Simulation summary

When monoclinic Hf₄ZrS₁₀ (C2/m) (+3% shear deformation between [010] and [001]) is calculated with B3PW91, the calculated band gap is 2.11 eV.

When rhombohedral HfZr₂S₃Se₃ (R3) (-1.5% uniaxial deformation along [112̄0]) is calculated with rev-vdW-DF2 (remark: doubtful), the electron effective mass m* is 0.48 m_e.

We ran LDA on orthorhombic TiGeSeTe₃ (Cmc2₁) (same cell size and shape as ZrGeSeTe₃) and found that its calculated smallest direct gap is 0.331 eV.

We ran HSE06 on TaHg3 (P-6m2) and found that its electronic DOS in a window of about ±0.2 eV centered on the Fermi energy is 0.433 states/eV per atom, its average Fermi velocity is 5.461 10⁵ m/s, its shear modulus (VRH average) is 38.15 GPa, its Young's modulus E in the Hill approximation is 101.7 GPa, its elastic stiffness constant C11 is 155.8 GPa and its elastic stiffness constant C12 is 84.36 GPa.

We ran SevenNet-0 (machine-learned potential) on Sc4Ru (R-3m) and found that its volume is 21.1 Å3/atom.

When rhombohedral Sc₂Se₂Te (R3m) is calculated with optPBE-vdW, the bulk modulus B is 29 GPa.

We ran PET-OMat-S (machine-learned potential) on EuAu (Cmcm) and found that its bulk modulus B is 44 GPa.

We ran PBEsol on orthorhombic Fe₁₃Ni (Amm2) (remark: doubtful) and found that its magnetic moment per atom is 0.10 μB/atom.

We ran HSE06+D3(BJ) on monoclinic arsenic monoxide (C2/c) (pressure: 3 GPa) and found that its calculated smallest direct gap is 2.343 eV.

When monoclinic Y₄GaAlN₆ (C2/m) is calculated with HSE06, the calculated band gap is 1.90 eV.

When rhombohedral Y₂MnZrS₆ (R3) (+1.6% (101̄0) biaxial strain, out-of-plane dimension fixed) is calculated with PBEsol, the magnetic moment per atom is 0.50 μB/atom.

We ran HSE06+D3(BJ) on triclinic C₁₄H₄Cl₆N₄ (P1̄) and found that its wavenumber of the lowest-lying optical phonon at the Brillouin zone centre (negative if imaginary) is 44.55 1/cm.